Calculated properties

crystal	space group	functional	formation enthalpy [eV/atom]
Ni7PtSi4	#25	DFT (PBEsol)	-0.57